DFT results

| Formula | Space group | Functional | Remark | Magnetization M [μB/atom] |
|---|---|---|---|---|
| KAlSi3O8 | P-1 | HSE06 | - | 0.00 |
| GaAl4Sb5 | I-4 | r2SCAN | - | 0.00 |
| TmCu2Ge2 | I4/mmm | r2SCAN+rVV10 | 4f moments left out | 0.00 |
| Gd2AsO5 | P4/n | r2SCAN | the magnetic order is undecided | 0.00 |
| orthorhombic MnIn2F6 | Imma | r2SCANh | - | 0.00 |
| rhombohedral Mn7F16 | R-3 | r2SCAN | - | 0.00 |
| monoclinic CaSbO2Cl | P2_1/m | r2SCAN+rVV10 | - | 0.00 |
| monoclinic NiVO4 | C2/m | HSE06 | the magnetic order is undecided | 0.17 |